Computed values

DFT-r2SCAN run on B2CaCo2 (Fddd) finished: Vzz at the Ca nucleus = 2.69 ×10²¹ V/m², quadrupole asymmetry parameter for calcium = 0.06, magnitude of the Ca quadrupole coupling constant = 2.66 MHz, highest nuclear quadrupole resonance frequency of calcium = 0.569 MHz, Vzz at the Co nucleus = -2.28 ×10²¹ V/m², quadrupole asymmetry parameter for cobalt = 0.61